Computed values

| formula | case | method | shortest bond from adsorbate C to surface Ir [Å] |
|---|---|---|---|
| aniline adsorbed on bare Ir(111) | coverage 0.98 per nm², intact | vdW-DF2 | 2.24 |